Compound; Symmetry; System; Method; Remark; Transition level above the bulk valence band (+1/-1, at the core) [eV]
InP; F-43m; substitutional Be on the In site at a perfect screw dislocation, Burgers vector 1/2⟨110⟩, line along ⟨110⟩, core structure: glide set, reconstructed with a double period, one defect per 16.7 Å of line; DFT-r2SCAN; not checked against measurements; 0.66